Task: estimate the DFT-PBEsol result for MgO.
Answer: compression modulus 161 GPa
When it is measured, the bulk modulus is 162.2 GPa (periclase, adiabatic, ultrasonic).

Q: What does GFN1-xTB (tight binding) give for CdPb3Te4 (space group #139)?
A: The compression modulus is 82 GPa.

Q: What does DFT-PBEsol give for sphalerite (SZn)?
A: The compression modulus is 78 GPa.
In the lab, it shows a bulk modulus of 77.1 GPa (cubic).

Task: estimate the PET-OMat-S (machine-learned potential) result for Mn2Nb3V3 (space group #160).
Answer: compression modulus 193 GPa